[DFT (r2SCAN)] rhombohedral MgSc4Se8Y (R3m, no. 160), neutral Sc monovacancy (VSc) (4-fold site), 28-atom host supercell: density of states within about 0.4 eV of the Fermi level = 0.313 states/eV per atom
[hybrid DFT (HSE06)] tetragonal As4La2MnPt3 (P-4m2, no. 115), neutral As monovacancy (VAs) (site 2 of 3), 30-atom host supercell (remark: not the ground state): density of states within about 0.4 eV of the Fermi level = 0.232 states/eV per atom, spin polarisation near the Fermi level = 11.65 %, net spin moment of the cell = 13.48 μB, largest spin moment on one atom = 4.237 μB
[DFT (r2SCAN)] tetragonal CoCuP (P4/nmm, no. 129): density of states within about 0.4 eV of the Fermi level = 0.514 states/eV per atom
[DFT-PBEsol] Co5Ag3 (P3m1): density of states within about 0.4 eV of the Fermi level = 0.921 states/eV per atom, spin polarisation near the Fermi level = -63.54 %, largest spin moment on one atom = 1.742 μB
[r2SCAN+D3(BJ)-ATM+SOC] rhombohedral C5HfNb3W (R3m, no. 160), Hf-site vanadium, 1 in every 4 substituted (remark: doubtful: the cells may differ in a second way, such as a distortion that only some of them made, so their differences needn't come from the stated change): density of states within about 0.4 eV of the Fermi level = 0.351 states/eV per atom
[DFT-PBEsol] monoclinic AlPt5 (C2/m, no. 12): density of states within about 0.4 eV of the Fermi level = 0.775 states/eV per atom
[DFT-PBEsol] triclinic P3Se2TeY6 (P-1, no. 2), Se-site S (SSe), 1 in every 6 substituted: density of states within about 0.4 eV of the Fermi level = 0.317 states/eV per atom
[WC] YAu2Al3 (P6/mmm): density of states within about 0.4 eV of the Fermi level = 0.287 states/eV per atom
[SCAN+rVV10] La2PdCu3Al4 (P-4m2), neutral La-on-Pd antisite, 40-atom cell: density of states within about 0.4 eV of the Fermi level = 0.562 states/eV per atom
[DFT-PBEsol] tetragonal AsLaZr (P4/nmm, no. 129): density of states within about 0.4 eV of the Fermi level = 0.875 states/eV per atom
[DFT-PBEsol] triclinic Ge5MoSi5W4 (P1, no. 1): density of states within about 0.4 eV of the Fermi level = 0.193 states/eV per atom
[hybrid DFT (HSE06)] MgLaAu4Zn2 (R-3m): density of states within about 0.4 eV of the Fermi level = 0.367 states/eV per atom